First-principles data

ordered La2GaSi0.5Ge2.5 (C2, monoclinic)
functional: DFT-HSE06
E_form: -0.79 eV/atom

YIn4As5 (I-4m2, tetragonal)
functional: optB86b-vdW
remark: doubtful: it includes the strain energy of another functional's geometry
E_form: -0.31 eV/atom

CaRh2GaGe (I4mm, tetragonal)
functional: DFT-PBEsol
E_form: -0.77 eV/atom

CuAuZnGeS4 (I-4)
functional: DFT-r2SCAN
E_form: -0.44 eV/atom

ordered Mo0.5W0.5Se3 (P4/n, tetragonal)
functional: DFT-HSE06
E_form: -0.17 eV/atom

Ag5Pd (P-62m, hexagonal)
functional: optB88-vdW
remark: doubtful: it includes the strain energy of another functional's geometry
E_form: -0.03 eV/atom

NiCuAs (P4/nmm, tetragonal)
functional: DFT-HSE06
E_form: -0.18 eV/atom

Cd2Hg3STe4 (Cm)
functional: N12
E_form: -0.23 eV/atom

PbYAgS2Se (Cmcm, orthorhombic)
functional: r²SCAN+rVV10+SOC
E_form: -1.18 eV/atom

FrRuCl2F4 (P-1, triclinic)
functional: DFT-HSE06
remark: not the ground state
E_form: -1.83 eV/atom

ordered Hg0.5Zn0.5Se0.875S0.125 (P1, triclinic)
functional: DFT-PBEsol
E_form: -0.44 eV/atom

MnGa4 (Im-3m, cubic)
functional: DFT-PBEsol
E_form: -0.20 eV/atom

Sn2PbC (I-42d, tetragonal)
functional: DFT-PBEsol
E_form: 0.67 eV/atom

MgCaS2 (R-3m, rhombohedral)
functional: r²SCAN+SOC
E_form: -2.06 eV/atom

Mg5OTe4 (I-4m2, tetragonal)
functional: r²SCAN+D3(BJ)
E_form: -1.26 eV/atom

ZnThN2 (Pmmn, orthorhombic)
functional: PET-OMat-S+D3(BJ) (machine-learned potential)
E_form: -0.97 eV/atom

NaZn2AlO4 (I-42m, tetragonal)
functional: DFT-r2SCAN
E_form: -2.23 eV/atom

MgScNO (Pmma)
functional: DFT-HSE06
E_form: -2.33 eV/atom

Cu2POF5 (Imm2, orthorhombic)
functional: DFT-PBEsol
E_form: -1.69 eV/atom

KGaSe2 (I4/mcm, tetragonal)
functional: DFT-r2SCAN
E_form: -1.11 eV/atom

NbSi4C2Ge3 (Imm2, orthorhombic)
functional: DFT-r2SCAN
E_form: 0.21 eV/atom

LiNbO3 (P-1)
functional: DFT-PBEsol
E_form: -2.59 eV/atom
experimental value: LiNbO3 (hexagonal, R3c): formation enthalpy = -1365.2 kJ/mol (298 K)

CuSn (P21/m, monoclinic)
functional: r²SCAN+rVV10
E_form: 0.06 eV/atom

ordered Pb2HgS1.5Se1.5 (C2/m, monoclinic)
functional: r²SCAN-L
remark: doubtful: it includes the strain energy of another functional's geometry
E_form: -0.46 eV/atom

BSi2Sb (I-42d, tetragonal)
functional: DFT-PBEsol
E_form: 0.13 eV/atom

BaGa5 (P6/mmm)
functional: OFR2
E_form: -0.28 eV/atom

BaAu2InSn (I-4m2, tetragonal)
functional: optB86b-vdW
E_form: -0.59 eV/atom

TaW2Mo5 (I4/mmm)
functional: LDA+SOC
remark: doubtful: it includes the strain energy of another functional's geometry
E_form: -0.05 eV/atom

ordered Sr2Sn0.5Ge0.5O4 (C2/m, monoclinic)
functional: DFT (LDA)
remark: doubtful: it includes the strain energy of another functional's geometry
E_form: -2.83 eV/atom

ScSi (Pnma, orthorhombic)
functional: TPSS
E_form: -0.88 eV/atom

CsAcSeTe (R3m, rhombohedral)
functional: DFT-PBEsol
E_form: -1.62 eV/atom

Sc2HfN3 (P-3m1)
functional: DFT-PBEsol
E_form: -2.08 eV/atom